First-principles data

compound  space group  case  functional  typical nearest-neighbour Ru–Ru separation [Å]  typical separation of Ru from its nearest Ta neighbour [Å]  typical nearest-neighbour Ta–Ta separation [Å]
Ta  Im-3m  randomly placed Ru atoms on Ta sites, 12.0 per 100 lattice sites  GGA-PBEsol  3.03  2.71  2.78